{"compound": "SZn", "space_group": "P63mc, No. 186", "expt.": "SZn (cubic, F-43m): shear modulus 33 GPa (293 K, polycrystal average from single-crystal data); SZn (phase not stated): Poisson's ratio 0.3, bulk modulus 76.9 GPa; SZn (wurtzite, P63mc): density 4.1 g/cm³ (synthetic); SZn (zinc blende, F-43m): Young's modulus 74.5 GPa", "method": "r²SCAN", "shear modulus G [GPa]": 35.8, "tensile modulus [GPa]": 93.2, "Poisson ratio (ν)": 0.30, "calculated density [g/cm3]": 4.13, "incompressibility K [GPa]": 78.5, "universal anisotropy index A^U": 0.16}
{"compound": "InSbBr6", "space_group": "C2", "method": "r2SCAN+rVV10", "single-crystal elastic constant C11 [GPa]": 30.3, "single-crystal elastic constant C12 [GPa]": 11.5, "single-crystal elastic constant C13 [GPa]": 5.6, "single-crystal elastic constant C22 [GPa]": 31.0, "single-crystal elastic constant C23 [GPa]": 5.8, "single-crystal elastic constant C33 [GPa]": 22.0}
{"compound": "Mo2P", "space_group": "P21/m, No. 11", "method": "r²SCAN", "first-neighbor distance r(Mo–P) [angstrom]": 2.40}
{"compound": "ordered Hf0.25Ti0.75Zn2", "space_group": "P3m1, No. 156", "method": "r²SCAN", "average Hf Bader charge [e]": 1.19, "average Ti Bader charge [e]": 1.08, "average Zn Bader charge [e]": -0.55}
{"compound": "La3Ni8Sc", "space_group": "R3m, No. 160", "method": "r²SCAN", "shortest Ni–Ni bond length [angstrom]": 2.47, "first-neighbor distance r(La–Ni) [angstrom]": 2.88, "first-neighbor distance r(Sc–Ni) [angstrom]": 2.89}
{"compound": "BrCl3Cs2Sn", "space_group": "I4mm, No. 107", "method": "r²SCAN", "bandgap (r2SCAN, SOC not included) [eV]": 1.62}
{"compound": "GeRu2Sb", "space_group": "Pmc21, No. 26", "method": "r²SCAN", "first-neighbor distance r(Ru–Ge) [angstrom]": 2.41, "first-neighbor distance r(Ru–Sb) [angstrom]": 2.61}
{"compound": "La3Sb2Sc", "space_group": "Immm, No. 71", "method": "r2SCAN+rVV10", "calculated electronic band gap [eV]": 0.00}
{"compound": "Na2NpS4Sn", "space_group": "P2/m, No. 10", "method": "r²SCAN", "average Bader volume per Na atom [Å3]": 9.7, "average Bader volume per Np atom [Å3]": 19.5, "average Bader volume per Sn atom [Å3]": 21.9, "average Bader volume per S atom [Å3]": 32.2}
{"compound": "Sc4As3Te", "space_group": "Cmmm", "method": "r²SCAN", "resistivity × MFP, worst axis [×10⁻¹⁶ Ω m²]": 25.6}
{"compound": "C4TeY6", "space_group": "Cmcm, No. 63", "method": "r²SCAN", "number of electrons in occupied 4d states per Y atom": 1.9, "number of electrons in occupied 2p states per C atom": 3.4, "barycentre of the filled part of the C 2p band referenced to the Fermi energy [eV]": -1.16, "number of electrons in occupied 5s states per Te atom": 1.6, "barycentre of the filled part of the Te 5s band referenced to the Fermi energy [eV]": -12.29, "number of electrons in occupied 5p states per Te atom": 4.5}
{"compound": "Ga4Ir5La2", "space_group": "Fmmm, No. 69", "method": "r²SCAN", "width of the hyperbolic region [eV]": 0.00, "⟨ε_2^inter⟩ (800–2500 nm)": 46}
{"compound": "GaRhRu2Sc4", "space_group": "R-3m, No. 166", "system": "99Ru Mössbauer spectrum", "method": "r²SCAN", "δ(Ru) relative to metallic Ru [mm/s]": -0.02, "nuclear quadrupole coupling constant of ruthenium [mm/s]": -0.23, "V_zz at the Ru nucleus [×10²¹ V/m²]": -2.95, "Ru quadrupolar asymmetry parameter η_Q": 0.00}
{"compound": "Al4Ga3Sr", "space_group": "P4/mmm, No. 123", "method": "r²SCAN", "strontium 4d density of states at the Fermi energy per eV per strontium atom": 0.10, "gallium 4s density of states at the Fermi energy per eV per gallium atom": 0.047, "gallium 4p density of states at the Fermi energy per eV per gallium atom": 0.18, "aluminum 3p density of states at the Fermi energy per eV per aluminum atom": 0.11}
{"compound": "K2SrCd2S4", "space_group": "C2/m", "method": "r2SCAN+rVV10", "Sr quadrupolar coupling constant C_Q (absolute value) [MHz]": 59.6, "max. NQR freq. (Sr) [MHz]": 9.92, "V_zz at the Cd nucleus [×10²¹ V/m²]": -7.81, "Cd quadrupolar asymmetry parameter η_Q": 0.53}
{"compound": "Cu2ZnF8", "space_group": "P21/c", "method": "r²SCAN", "B/G": 2.14, "longitudinal sound velocity v_L [km/s]": 4.08, "transverse sound velocity [km/s]": 2.19, "Debye-averaged speed of sound [km/s]": 2.45, "Θ_D [K]": 319, "κ_L,min [W m⁻¹ K⁻¹]": 0.90}
{"compound": "BBr12Ce7", "space_group": "R-3, No. 148", "method": "r2SCAN+U", "energy above hull (E_hull) [meV/atom]": 0.0, "calculated density [g/cm3]": 4.71}
{"compound": "Co4CuInSe8", "space_group": "F-43m, No. 216", "method": "HSE06", "calculated lowest direct bandgap [eV]": 1.60, "calculated band-gap energy (incl. SOC) [eV]": 0.73, "calculated direct band gap with SOC [eV]": 1.45}
{"compound": "Al3Ca3NbO14Si2", "space_group": "P321, No. 150", "method": "GW (G₀W₀@r2SCAN)", "calculated electronic band gap [eV]": 6.66}
{"compound": "C7H6N2S3", "space_group": "P21/c, No. 14", "method": "r2SCAN+rVV10", "m_e* along a [m₀]": 2.5, "effective electron mass along c* [m₀]": 17, "electron effective mass along b [m₀]": 30}
{"compound": "ScPd8Sb2", "space_group": "C2/m", "method": "r²SCAN", "real part of the dielectric function at 633 nm": -1.0, "dielectric loss factor ε″ at 633 nm wavelength": 20}
{"compound": "C2H2O4·2H2O", "space_group": "P21/c, No. 14", "method": "r2SCAN+rVV10 shifted to the HSE06 gap", "static refractive index n(0)": 1.56, "high-frequency dielectric constant ε_∞": 2.42, "index of refraction n for 589 nm light": 1.57, "static electronic birefringence": 0.092, "birefringence value (Δn) at λ = 589 nm": 0.096, "Abbe value": 58}
{"compound": "Sr2Pt7AlP3", "space_group": "I-4m2", "method": "r²SCAN", "resistivity × MFP, worst axis [×10⁻¹⁶ Ω m²]": 255}
{"compound": "Ga3Pd4SnY2", "space_group": "P-4m2, No. 115", "method": "r²SCAN", "plasma frequency [eV]": 4.41, "root-mean-square Fermi velocity [×10⁵ m/s]": 5.00, "resistivity–mean free path product (ρλ) [×10⁻¹⁶ Ω m²]": 13.7, "ħω_p,min [eV]": 3.38, "largest principal value of ω_p [eV]": 4.84, "ρλ product along the best axis [×10⁻¹⁶ Ω m²]": 11.1}